PBEsol at r²SCAN's lattice predicts that the carbon-copper pair (C_O–Cu_i) in baddeleyite-type hafnium(IV) oxide (charge 0, at a 4-fold site of O, C1 symmetry, atom: the defect's C, with 1 Cu, 4 Hf and 4 O as neighbours) has a highest local vibrational mode (LVM) frequency with only this atom allowed to move of 767 cm⁻¹.
HSE06 at r²SCAN's lattice predicts that Al on C's site in 4H-SiC (space group P63mc) (4H polytype, charge +4, Cs symmetry, atom: the defect's Al, with 3 C and 5 Si as neighbours) has a highest local vibrational mode (LVM) frequency with only this atom allowed to move (96-site supercell, single-k-point sampling) of 462 cm⁻¹.